Calculated properties

Tl2Ni3PtSe6 (space group No. 164) | r2SCAN meta-GGA | hole effective mass in the ab plane: 1.2 m0 | c-axis hole effective mass: 0.31 m0
Cs2Eu(CO3)2 (space group No. 166) | r2SCAN meta-GGA | hole effective mass in the ab plane: 28 m0